r2SCAN+rVV10 gives Fm-3m Al(100) on P4mm BaTiO3(100) a shortest distance across of 1.87 Å and an interface dipole of -0.0118 eV.
r2SCAN+rVV10 with HSE06 band edges predicts that Pt(001) on LaAlO3(10−10) (rhombohedral perovskite structure) has an electron barrier of 2.92 eV.